tetragonal BaPd2Ag4 (I4/mmm)
functional: PET-OMAD-S (machine-learned potential)
Voigt–Reuss–Hill shear modulus: 26.80 GPa
Young's modulus (Voigt–Reuss–Hill average): 73.37 GPa
elastic constant C11: 119.1 GPa
elastic constant C12: 102.4 GPa
elastic constant C13: 58.62 GPa
elastic constant C33: 161.6 GPa

monoclinic AsFCl2 (Cm)
functional: r2SCAN+D3(BJ)
remark: doubtful: it relaxed to a cell whose proportions differ from the given one's by over 8%
average electron effective mass: 1.11 m₀

BeZn2S2Se (P3m1)
functional: WC
computed band gap: 1.85 eV

KRbPdO2 (C2/m)
functional: r2SCAN+D3(BJ)
remark: doubtful: it includes the strain energy of another functional's geometry
ΔH_mix relative to Rb2PdO2 (Immm) and K2PdO2 (Immm): 6.653 meV atom⁻¹